Simulation summary

Measurements on CuInSe2 (I-42d) find a formation enthalpy of -200 kJ/mol. When CuInSe₂ in P3m1, No. 156 is calculated with r2SCAN+rVV10, the enthalpy of formation is -0.45 eV atom⁻¹.
We ran r2SCAN on the (120) facet of GeMoO₄ in P2/c, No. 13 and found that its E_surf is 1.15 J/m^2.
We ran r2SCAN on CuMn2S3 in Ibam and found that its atomic volume is 20.5 Å3/atom.
We ran r2SCAN on ZrTi3CrMn3Fe4 in R3m and found that its highest magnetic moment on any atom is 2.53 μB, its μ0M is 0.72 T and its Fermi-level spin polarization magnitude is 2 %.
When V₆ZnIn in P4/mmm, No. 123 (double counting: fixed, bands: pbesol, kelvin: 600) is calculated with PBEsol+DMFT at 600 K with a fixed double counting, paramagnetic, the DMFT bandgap Eg in the PM phase is 0.0 eV, the mass enhancement m*/m from DFT+DMFT is 1.42, the DMFT Sommerfeld coefficient Cel/T per formula unit is 19.6 mJ/(mol K²), the largest PM-state long-lived site magnetic moment along one axis calculated with DMFT is 0.45 μB and the maximum instantaneous local moment along a single axis (DMFT) is 2.07 μB.
When FeCrTi₂Si₂O₁₀ in C2, No. 5 is calculated with r2SCAN+U, the net magnetization is 0.00 μ_B/atom.
When V₃PdSb₃ in P1̄, No. 2 is calculated with r2SCAN+rVV10, the calculated VBM–CBM gap is 0.00 eV.
When Cr₄NiGa₃ in P4̄m2, No. 115 is calculated with r2SCAN, the highest magnetic moment on any atom is 2.95 μB, the μ0M is 0.00 T, the Fermi-level spin polarization magnitude is 0.00 % and the E(lowest non-FM order) − E(FM) is -420 meV per magnetic atom.
We ran r2SCAN on La₂PdIrO₆ in P2₁/m, No. 11 and found that its enthalpy of formation is -2.24 eV atom⁻¹.
We ran PBEsol+DMFT at 600 K with a fixed double counting, paramagnetic on MnAlSi in P4/nmm, No. 129 (double counting: fixed, bands: pbesol, kelvin: 600) and found that its DMFT bandgap Eg in the PM phase is 0.3 eV, its long-time μ_loc (DMFT) is 0.02 μB and its maximum instantaneous local moment along a single axis (DMFT) is 1.74 μB.
When cubic K₂SiH₆ is calculated with r2SCAN, the calculated direct band gap is 2.97 eV.
We ran r2SCAN on ScZrFe₃Ge in P6₃mc, No. 186 and found that its highest magnetic moment on any atom is 2.42 μB, its μ0M is 0.00 T, its Fermi-level spin polarization magnitude is 0.00 % and its E(lowest non-FM order) − E(FM) is -16 meV per magnetic atom.
We ran r2SCAN on Th₃Ni₃Bi₄ in P4/nmm, No. 129 and found that its mass per unit volume is 11.46 g/cm³, its energy above the convex hull of competing phases is 234 meV/atom, its cohesive energy per atom is 4.56 eV atom⁻¹ and its total density of states (TDOS) at EF is 0.43 per eV per atom.
We ran r2SCAN on InTa₂N₂ in P3̄m1, No. 164 and found that its atomic volume is 13.5 Å3/atom.
We ran r2SCAN+U on Ni₅HfO₄(BO₃)₂ in Pnma, No. 62 and found that its highest magnetic moment on any atom is 1.70 μB, its μ0M is 0.00 T and its E(lowest non-FM order) − E(FM) is -16 meV per magnetic atom.
When In₂SnTe in I4̄2d, No. 122 is calculated with r2SCAN, the atomic volume is 36.6 Å3/atom.
When Th₂OsAl₃ in P6₃/mmc, No. 194 is calculated with r2SCAN, the bulk modulus K is 116 GPa.
When La₃Ti₄N₈ in I4/mmm, No. 139 is calculated with r2SCAN, the bulk modulus K is 170 GPa.
When LaMnNi2 in R-3m is calculated with r2SCAN, the enthalpy of formation is -0.25 eV atom⁻¹.
We ran PBEsol+DMFT at 600 K with a fixed double counting, paramagnetic on Ti6GaC in R-3 and found that its DMFT bandgap Eg in the PM phase is 0.0 eV, its mass enhancement m*/m from DFT+DMFT is 1.21, its DMFT Sommerfeld coefficient Cel/T per formula unit is 25.5 mJ/(mol K²), its maximum instantaneous local moment along a single axis (DMFT) is 1.64 μB and its largest PM-state long-lived site magnetic moment along one axis calculated with DMFT is 0.16 μB.
We ran r2SCAN on TiAu2 in I4/mmm and found that its mass per unit volume is 14.49 g/cm³, its cohesive energy per atom is 4.33 eV atom⁻¹ and its total density of states (TDOS) at EF is 0.415 per eV per atom.
When NiVTe₂ in Pmna, No. 53 is calculated with r2SCAN+rVV10, the net magnetization is 0.00 μ_B/atom.
When Ba3SiO in Pnma is calculated with HSE06, the calculated direct band gap is 0.67 eV.
When the (001) surface of NiIrTaTe2 in Pnma (no spin) is calculated with r2SCAN+rVV10, the WF is 4.37 eV.
Experimentally, WSi2 (I4/mmm) has a formation enthalpy of -22.4 kcal/mol (298 K). When WSi₂ in Pnma, No. 62 is calculated with r2SCAN, the enthalpy of formation is -0.31 eV atom⁻¹.
When MnFeB₂ in Amm2, No. 38 is calculated with r2SCAN, the enthalpy of formation is -0.39 eV atom⁻¹.
We ran r2SCAN on CuScO in R3, No. 146 and found that its enthalpy of formation is -2.14 eV atom⁻¹.
When Zn₃InGaN₄ in P1, No. 1 is calculated with r2SCAN, the mass per unit volume is 6.14 g/cm³, the energy above the convex hull of competing phases is 24 meV/atom and the cohesive energy per atom is 3.36 eV atom⁻¹.
We ran r2SCAN+rVV10 on AgZn2InSe4 in P3m1 and found that its net magnetization is 0.00 μ_B/atom.
We ran r2SCAN+rVV10 on Y₄Zr₄O₅N₄I₆ in P4̄m2, No. 115 and found that its net magnetization is 0.00 μ_B/atom.
When InGeTe₃ in P3̄1m, No. 162 is calculated with r2SCAN+rVV10, the mass per unit volume is 5.94 g/cm³, the energy above the convex hull of competing phases is -25 meV/atom and the cohesive energy per atom is 3.11 eV atom⁻¹.
We ran r2SCAN on TiRuO₄ in P2₁/c, No. 14 and found that its enthalpy of formation is -2.25 eV atom⁻¹.